DFT results

| formula | space group | theory | remark | result |
|---|---|---|---|---|
| Ba5Ga2As | I4/mcm | r²SCAN | metallic, and in good metals electrons carry most of the heat | bulk over shear modulus 1.85; longitudinal sound speed 2.93 km/s; transverse sound speed 1.64 km/s; mean sound speed 1.82 km/s; Debye temperature 161 K; minimum lattice thermal conductivity 0.30 W/(m K) |
| IrTe2 | C2/m | r²SCAN | - | resistivity times mean free path along worst axis 131 ×10⁻¹⁶ Ω m² |